| compound | symmetry | case | functional | result |
|---|---|---|---|---|
| CaO2 | I4/mcm, tetragonal | - | HSE06 | computed minimum direct band gap 5.24 eV |
| Y2ZrC2 | P-3m1, trigonal | (0001)-oriented surface | r2SCAN+rVV10 | specific surface energy 1.0 J/m² |
| SrTaF7 | P21/m | (11-1) surface | r2SCAN | specific surface energy 0.3 J/m² |
| KBaZrTaO6 | F-43m, cubic | - | HSE06 | computed bandgap energy 4.1 eV |
| NiHf3S6 | P2_1/m, monoclinic | - | r2SCAN | magnetic moment per atom 0.0 μ_B/atom |
| CuVO4 | P-1, triclinic | - | r2SCAN+U | compression modulus 117 GPa |
| Ti2V2C3 | C2/m, monoclinic | (101)-oriented surface | r2SCAN | work function φ 4.0 eV |
| GdAg11GaAs3Se16 | Cm, monoclinic | - | r2SCAN | ΔE_f -0.3 eV/atom |
| ScNbFeAl3 | R-3m, rhombohedral | (10-11)-oriented surface | r2SCAN | specific surface energy 1.8 J/m² |
| LaBiOSe2 | P4/nmm | interstitial H | r2SCAN+rVV10, against HSE06's band edges | E_f(H_i⁺, E_F = E_VBM) -0.05 eV |
| K2CuVSe4 | Fddd | (012) surface | r2SCAN+rVV10 | specific surface energy 0.3 J/m² |
| Y4Si9 | P-6, hexagonal | (0001)-oriented surface | r2SCAN+rVV10 | specific surface energy 0.8 J/m² |
| Zn5Al4S11 | P1 | - | r2SCAN | computed bandgap energy 3.3 eV |
| KAcO | P4/nmm, tetragonal | - | r2SCAN | ΔE_f -2.0 eV/atom |
| RbGa3F8 | P-1, triclinic | - | r2SCAN+rVV10 | volumetric mass density 3.70 g/cm³; formation energy with respect to competing phases 109 meV atom⁻¹; atomization energy per atom 4.15 eV/atom |
| Rb2NaLiCa4I12 | P2_1/c, monoclinic | - | r2SCAN+rVV10 | volumetric mass density 3.91 g/cm³; formation energy with respect to competing phases 15 meV atom⁻¹; atomization energy per atom 3.27 eV/atom |
| Al3GeSe2 | P31m, trigonal | - | r2SCAN | volumetric mass density 3.53 g/cm³; formation energy with respect to competing phases 111 meV atom⁻¹; atomization energy per atom 3.77 eV/atom; density of states at the Fermi energy 0.14 per eV per atom |
| Cs2TaVN4 | F-43m | - | r2SCAN | volumetric mass density 5.79 g/cm³; formation energy with respect to competing phases 10 meV atom⁻¹; atomization energy per atom 5.18 eV/atom |
| Ti2MoTc2Co | P-3m1, trigonal | - | r2SCAN | volumetric mass density 8.61 g/cm³; formation energy with respect to competing phases 49 meV atom⁻¹; atomization energy per atom 5.73 eV/atom; density of states at the Fermi energy 0.52 per eV per atom |
| Sc3Ni | Pnma, orthorhombic | (100)-oriented surface, without spin polarization | r2SCAN | work function φ 2.7 eV |
| TlGa3(BO3)4 | P21/c | - | r2SCAN+rVV10, averaged at 300 K | average effective mass of holes 3.03 m_e |
| LiTb4Ni | Cmc2_1, orthorhombic | (021)-oriented surface | r2SCAN | specific surface energy 0.9 J/m² |
| Na13Nb4O17 | P-1, triclinic | - | r2SCAN | ΔE_f -2.3 eV/atom |
| ZrN | P63/mmc | dilute Cu solute | r2SCAN | dissolution energy of copper 1.75 eV; Cu solution enthalpy at saturation 1.75 eV; volume change per Cu solute atom -2.1 Å^3; solution enthalpy difference (at saturation minus from the element) 0.00 eV |